## F/Si(100)-(2×1) with F-Si-Si-F dimers, etch step (*Si)2SiF2 + H2O(g) → (*Si)SiF2(OH) + *SiH (H2O breaking the Si-Si back bond; once the site has reacted with 1 F2), 1.18 nm² supercell
r²SCAN+rVV10 results
change in zero-point energy from the adsorbed reactant to the transition state: 0.00 eV
zero-point correction to the barrier measured from the separated reactants: 0.08 eV
ΔZPE for reactant adsorption: 0.08 eV
zero-point energy correction to the reaction energy relative to the separated reactants: 0.02 eV